Computed values

diamond cubic Si, point defect Cu(Si)
functional: HSE06
remark: less sure for a partly filled d or f shell; this method missed its lab check
transition level above valence band (+1/0): 0.21 eV
transition level below conduction band (+1/0): 0.93 eV
transition level above valence band (0/-1): 0.51 eV
transition level below conduction band (0/-1): 0.63 eV
measured: Si (Fd-3m): defect level above the valence band 0.24 eV (for Cu, donor, deep), defect level below the conduction band 0.87 eV (for Cu, donor), defect level above the valence band 0.24 eV (for Cu, acceptor, lowest of three levels), defect level above the valence band 0.24 eV (for Cu, acceptor)

BN in F-43m, vacancy of B, in its lowest form at each charge
functional: r2SCAN
remark: not checked against measurements
transition level above valence band (0/-1): 1.69 eV
pressure coefficient of the transition level's height above the valence band (0/-1): 2 meV/GPa
pressure coefficient of the transition level's depth below the conduction band (0/-1): 1 meV/GPa

an adatom of H on free-standing monolayer GeS (puckered)
functional: r2SCAN+rVV10 with spin–orbit coupling
remark: such values missed their lab check
transition level above valence band (+1/-1): 1.13 eV
transition level below conduction band (+1/-1): 0.83 eV
transition level relative to the vacuum level (+1/-1): -4.21 eV

monoclinic HfO2, point defect P(Hf), total spin moment of 0 μB in the +1 charge state and 1 μB in the 0 charge state, with a metastable structure in the 0 charge state
functional: DD-r2SCAN
remark: one charge is never the lowest (negative U)
transition level above valence band (+1/0): 5.64 eV
transition level below conduction band (+1/0): 0.94 eV

zinc-blende InSb in F-43m, point defect Zn(In)
functional: HSE06 + a hydrogenic model with r2SCAN's band mass
remark: an unsure finite-size correction; spin-orbit coupling matters here, and is left out; this method missed its lab check
transition level above valence band (0/-1): 0.02 eV
transition level below conduction band (0/-1): 0.35 eV
measured: InSb (F-43m): defect level above the valence band 0.0099 eV (for Zn, acceptor), defect level above the valence band 9.86 meV (for Zn, acceptor, In site)

ordered Hf0.5Zr0.5O2 in Cmmm, point defect As(i)
functional: DD-RSH-CAM
remark: a lower state may be missing; a charge may not be stable; the carriers may be the host's own; this method missed its lab check
transition level above valence band (-4/-5): 5.82 eV
transition level below conduction band (-4/-5): 0.63 eV

2H-WSe2 in P6_3/mmc, point defect Ni(W)
functional: r2SCAN+rVV10 with HSE06 band edges
remark: less sure for a partly filled d or f shell; a charge may not be stable; this method missed its lab check
transition level above valence band (-1/-2): 1.27 eV
transition level below conduction band (-1/-2): 0.23 eV

O-site N dopant in low-density a-InGaZnO4 (5.53 g/cc), O site, original bond lengths Zn–O 2.07 Å, In–O 2.09 Å, In–O 2.15 Å, Zn–O 2.17 Å
functional: HSE06
remark: a learned potential made the glass; not checked against measurements, and a related check on crystals missed; one site in one model
transition level above valence band (+1/-1): 1.54 eV

β-SiC, point defect Cu(Si), minimum-energy configuration at every charge state
functional: r2SCAN
remark: the spin is unsure; not checked against measurements
transition level above valence band (+1/0): 0.05 eV
pressure coefficient of the transition level's height above the valence band (+1/0): 2 meV/GPa
pressure coefficient of the transition level's depth below the conduction band (+1/0): -5 meV/GPa

one H adatom on unsupported puckered single-layer SnS
functional: dielectric-dependent range-separated hybrid r2SCAN
remark: such values missed their lab check
transition level above valence band (+1/-1): 1.67 eV
transition level below conduction band (+1/-1): 1.42 eV
transition level relative to the vacuum level (+1/-1): -4.01 eV

hawleyite (CdS), point defect Ti(Cd)
functional: DD-RSH-CAM
remark: less sure for a partly filled d or f shell; this method missed its lab check
transition level above valence band (+2/+1): 0.85 eV
transition level below conduction band (+2/+1): 1.83 eV
transition level above valence band (+1/0): 2.13 eV
transition level below conduction band (+1/0): 0.55 eV

2H-MoS2 in P6_3/mmc, point defect Re(Mo)
functional: G₀W₀@r2SCAN + r2SCAN+rVV10 relaxation energies
remark: spin-orbit coupling matters here, and is left out; less sure for a partly filled d or f shell; not converged with the cell's size; not checked against measurements
transition level above valence band (+1/0): 0.96 eV